Task: estimate the GGA-PBEsol result for neutral O_{i} in face-centered cubic palladium (27-atom supercell).
Answer: largest displacement of a host atom 0.116 angstrom

Q: What does GGA-PBEsol give for neutral O_{i} in WCrB8 [C2/m] (30-atom supercell)?
A: The largest displacement of a host atom is 0.526 angstrom.

Task: estimate the GGA-PBE result for neutral H_{i} in In6Al [C2/m] (35-atom supercell).
Answer: largest displacement of a host atom 0.308 angstrom

Task: estimate the PBE+D3(BJ) result for neutral Pt_{i} in Pt2Te3 [C2/m] (30-atom supercell).
Answer: largest displacement of a host atom 0.228 angstrom

Q: What does GGA-PBEsol give for neutral Hf_{i} in HfAgGe [I4/mmm] (30-atom supercell)?
A: The largest displacement of a host atom is 3.353 angstrom.